Task: estimate the HSE06-D3(BJ)//r²SCAN+rVV10 with a CCSD(T) cluster correction result for the etch step (*O)3SiH + HF(g) + NH3(g) → (*O)3SiF + H2(g) + NH3(g) (HF replacing H, with NH3 as the proton's relay) on α-cristobalite SiO2(101) with 4.9 Si-H per nm² (1.63 nm² cell) (remark: not checked against measurements).
Answer: energy change on co-adsorbing the two unreacted molecules (negative means bound) -0.79 eV, reaction energy from separated reactants to separated products -1.44 eV, E(adsorbed products) − E(separated reactants) -1.70 eV and E_des (both gaseous products together) 0.26 eV